Calculated properties

monoclinic calcium tungstate (C2/c), Ti incorporated on the W sublattice, substitution level 1/4 by PBEsol+SOC => net spin moment of the cell 1.999 μB, largest spin moment on one atom 0.496 μB, largest orbital moment on one atom, in size 0.004 μB
CuCNS (P63mc), Pd substituting for Cu, 1 in 8 by HSE (remark: doubtful) => net spin moment of the cell 0.111 μB, largest spin moment on one atom 0.055 μB
Sb2SeTe2 (Pnma), As substituting for Se, 1 in 8 by r²SCAN (remark: doubtful) => net spin moment of the cell 1 μB
triclinic O7 Ta2 Th1 (P-1), neutral Th vacancy, supercell size: 40 atoms by r²SCAN+D3(BJ)-ATM => net spin moment of the cell 2 μB, largest spin moment on one atom 0.624 μB
rhombohedral Al1 Cd3 In1 O6 (R3m), neutral Cd vacancy (site 3 of 3), supercell size: 33 atoms by AM05 (remark: doubtful: the moment doesn't fit the electron count, so bands are partly filled on this k-mesh) => net spin moment of the cell 1.751 μB, largest spin moment on one atom 0.409 μB
rhombohedral Ge7 Si4 Sn3 (R3), neutral Si vacancy (site 1 of 2), supercell size: 28 atoms by HLE16 (remark: doubtful: the moment doesn't fit the electron count, so bands are partly filled on this k-mesh) => net spin moment of the cell 0.907 μB, largest spin moment on one atom 0.309 μB
orthorhombic Mg4 S1 Te3 (Pmm2), As incorporated on the S sublattice, substitution level 1/4 by r²SCAN => net spin moment of the cell 1 μB, largest spin moment on one atom 0.445 μB
wurtzite GaAs (P63mc), Ta substituting for Ga, 1 in 24 by r²SCAN => net spin moment of the cell 2 μB, largest spin moment on one atom 1.055 μB
Zr3GeO8 (I-42m), Fe substituting for Ge, 1 in 4 by r²SCAN+rVV10 => net spin moment of the cell 4 μB, largest spin moment on one atom 3.180 μB
4H-silicon carbide, Re incorporated on the Si sublattice (site 1 of 2), substitution level 1/16 by TASK => net spin moment of the cell 1 μB, largest spin moment on one atom 0.765 μB
ilmenite nickel titanate (R-3), F incorporated on the O sublattice, substitution level 1/24 by EV93 (remark: not the ground state) => net spin moment of the cell 15 μB, largest spin moment on one atom 1.543 μB
orthorhombic Ge1 K1 Rb1 Zn1 (Amm2), Sr incorporated on the K sublattice, substitution level 1/8 by GGA-PBEsol (remark: doubtful) => net spin moment of the cell 0.250 μB, largest spin moment on one atom 0.015 μB